Crystal, Space group, Case, Method, Remark, Result
5-layer stack of BN in Ab Ca Bc Cb Bc stacking, -, "stacking order: bottom → top, anions: uppercase", r2SCAN+rVV10, not checked against measurements, calculated VBM–CBM gap 4.80 eV
adsorbate-free Ru(0001), -, "band of the symmetric C-H stretch of CH3 bonded to C (one mode per cell) at the reacting site before the step Et* + H* → C2H6 (earlier: C2H6 dissociates at a bond to H), cell covering 1.0 square nanometres", r2SCAN+rVV10, not checked against measurements, surface-normal component of the infrared intensity per cell 5.3 km/mol
AlN, P63mc, "Tl on Al's site at the inversion domain boundary of the type IDB* on (10-10), charge 0", DFT (r2SCAN), -, "thallium Bader net charge at the nearest site to the fault plane 1.14 e; nearest-neighbor distance of Tl on the site nearest the fault plane 2.127 Å; Bader charge of Tl far from the fault 1.14 e; distance between Tl and its closest neighboring atom, far from the fault 2.155 Å; relaxation volume at a bulk-like site far from the fault plane 11.4 Å3"
amorphous Si3N4 with 4.3 NH2 and 4.3 NH per nm², -, "reaction N-H* + HfI4 → N-HfI3* + HI at a full inhibitor layer of acetylacetone (enol) (bound by Hacac + NH2* → C5H7O2* + NH3; 3.4 per nm²), less one molecule per cell,, 1.16 nm² cell", r2SCAN+rVV10, not checked against measurements; its edge-sharing tetrahedra may be unusually reactive; one patch of a glass that a learned potential made; the slab has a lower form, ΔE_rxn (separated reactants → separated products) 0.15 eV
hexamethyldisiloxane adsorbed on bare Cu(111), -, "intact molecule, surface coverage 0.67 nm^-2", r2SCAN+rVV10, -, net Bader charge of the adsorbate -0.05 e; adsorption-induced work function change -0.33 eV
low-density a-InGaZnO₄ model with ρ = 5.53 g·cm⁻³, -, "O atom (bonded to 3 In; 2.68 Å from the defect) at an O vacancy holding one H (charge +1; as H on metal; the missing O was bonded to 3 In and 1 Ga; nearest metals Ga at 1.9 Å, In at 2.5 Å, In at 2.5 Å, In at 2.6 Å and Ga at 3.3 Å)", DFT (r2SCAN), "not checked against measurements; a learned potential made the glass; without the cell's charged background, about 0.2 eV higher per unit of positive charge; with the core hole its sign may differ", "O 1s XPS binding energy shift (initial-state approximation) referenced to the mean of all O sites in the defect-free film -0.19 eV; O 1s BE shift (initial state only, same atom, defective minus pristine) 0.22 eV"
TiSi2, Cmcm, "Co on Si's site, the 4c Si site whose nearest neighbor is Si at 2.38 Å", RPBE, not checked against measurements, "relative formation energy of Co (most stable site = 0) under extreme Ti-rich conditions, at which a native defect forms at no energy cost 0.63 eV; relative formation energy of Co (most stable site = 0) under extreme Si-rich conditions, at which a native defect forms at no energy cost 1.29 eV; relative formation energy of Co (most stable site = 0) at chemical potentials midway between the two limits 0.63 eV"
amorphous In-Ga-Zn oxide (In:Ga:Zn = 4:2:3), -, "In atom (bonded to 5 O; to 6 O without the defect; 2.49 Å from the defect) at an O vacancy (charge 0; the missing O was bonded to 2 In, 1 Ga and 1 Zn; nearest metals In at 1.7 Å, Zn at 1.9 Å, In at 2.5 Å, Ga at 2.6 Å and Zn at 3.5 Å)", HSE06 on r2SCAN geometries, "such values missed their lab check, which had only other elements; a learned potential made the glass; it may ionize in a larger cell", ¹¹⁵In quadrupole coupling C_Q (eQV_zz/h) -224 MHz